Computed values

compound; space group; case; expt.; functional; remark; result
hafnium(IV) silicate; No. 65; -; -; PBE0@PBE; -; calculated smallest direct gap 4.436 eV
Cu2AgNi; No. 123; -; -; EAM (force field); without LO-TO splitting; highest optical phonon frequency at Γ 236 cm⁻¹
AlSb; F-43m; -0.5% uniaxial strain along [111]; unstrained AlSb (zincblende, F-43m): band gap 1.6 eV (0 K); PBE+D3; doubtful: the k-points may have missed a band edge, or a crossing of bands; calculated band gap Eg 1.20 eV
cubic Laves phase yttrium dialuminide; -; -; formation enthalpy -151 kJ/mol (298 K); r2SCAN; -; heat of formation -0.59 eV/atom
BiTl; No. 123; -; -; LDA; -; density of electronic states g(E) within roughly 0.4 eV on either side of the Fermi level 0.511 states/eV per atom
Ni3RuSi8; No. 12; -; -; PBE; doubtful: it includes the strain energy of another functional's geometry; heat of formation -0.36 eV/atom
SnAlAg2; No. 187; -; -; PBEsol; -; V/N 20.3 Å³ per atom
α′-InAg3; -; +3% [001] uniaxial strain; -; rVV10; "doubtful: the k-mesh, or the interpolation on it, may be too coarse; without LO-TO splitting"; highest optical phonon frequency at Γ 143 cm⁻¹